Calculated properties

formula; space group; functional; magnetization M [μ_B/atom]
Ca3GeS4; Fmm2; r²SCAN; 0.00
AgCd4Sc(BF4)4F12; P-1; HSEsol; 0.00
Mg3V2O8 (magnesium orthovanadate); I-4; r2SCAN+U; 0.00
Cr2Mg3O9; P21/m; r²SCAN; 0.00
La15AgCu16O48; I4/mmm; r2SCAN+U; 0.00
Ga2IrNi; Fm-3m; r2SCAN+rVV10; 0.00
BiSrSe2; P4/mmm; r2SCAN+rVV10; 0.00
Ti3CN2; I4/mmm; r²SCAN; 0.00